Computed values

Crystal  Symmetry  Case  Theory  Remark  Result
lithium indium gallium oxide (Li2InGaO4)  I-4  -  B3PW91  -  calculated direct band gap 4.212 eV
intermetallic Sc3Ti3Ru2Al4  I4/mmm  +2.25% shear strain between [100] and [001]  r2SCAN  -  mean nearest-neighbour distance 2.724 Å; shortest Sc nearest-neighbour distance 2.698 Å; longest center-to-vertex distance in the Sc coordination polyhedron 3.432 Å
CaIrPtO6  P312  -  vdW-DF2  -  near-Fermi-level density of states (DOS, window half-width ≈ 0.2 eV) 0.224 states/eV per atom; near-EF spin polarization -11.01 %; largest local spin magnetic moment μ_spin 1.210 μB
intermetallic ScRh2In  Fm-3m  -  SG4  without LO-TO splitting  highest phonon wavenumber at q = 0 (without LO–TO splitting) 238 cm-1
AlSiCN  P3m1  +1.5% biaxial strain in the (11-20) plane  PET-OMAD-S+D3(BJ) (machine-learned potential)  -  orientation-averaged phonon thermal conductivity at 300 K 253.4 W/mK; κL perpendicular to c at 300 K 284.4 W/mK; c-axis phonon thermal conductivity κph at T = 300 K 191.6 W/mK; isotropic average of the lattice thermal conductivity tensor at 300 K in the absence of isotopic disorder 261.4 W/mK
hafnium gallium aluminum nitride (Hf4GaAlN2)  P-6m2  -  OFR2  -  near-Fermi-level density of states (DOS, window half-width ≈ 0.2 eV) 0.309 states/eV per atom
CsMg4PAs2  P4/mmm  +1% biaxial strain in the (100) plane  DD-PBE0  -  calculated energy gap 2.2 eV
intermetallic Be5Zr  P6/mmm  -  PET-OMAD-S (machine-learned potential)  -  elastic stiffness c44 145.6 GPa; νH 0.164; aggregate compressional wave velocity VP 8.136 km s⁻¹; vt (polycrystal) 5.156 km s⁻¹; Debye temperature ΘD from the average sound velocity 777.4 K